{"compound": "Cs2SnI6", "space_group": "Fm-3m, cubic", "system": "-3% (001) biaxial strain", "method": "WC", "strain energy per atom [meV per atom]": 5.959, "average in-plane stress (σ_xx + σ_yy)/2 (tensile > 0) [GPa]": -0.924}
{"compound": "ordered Ga1.5Al0.5O3", "space_group": "Cm, monoclinic", "system": "uniaxially strained by -2% along [010]", "method": "PBEsol", "lattice parameter along the a axis [angstrom]": 12.27, "lattice parameter b [angstrom]": 2.946, "c lattice constant [angstrom]": 5.773, "theoretical density [g/cm^3]": 5.444, "nearest-neighbor distance averaged over all atoms [angstrom]": 1.855, "minimum first-shell distance around Ga [angstrom]": 1.830}
{"compound": "ordered Sn0.5Ge0.5S0.5Se0.5", "space_group": "Pmc21, orthorhombic", "system": "+2% (001) biaxial strain", "method": "PW91", "directional harmonic mean hole mass ⟨1/m_h*⟩⁻¹ [m0]": 0.349}
{"compound": "ordered MgS0.5Se0.5", "space_group": "R3m, rhombohedral", "method": "PBEsol", "remark": "without LO-TO splitting", "highest Γ-point phonon frequency [cm^-1]": 339}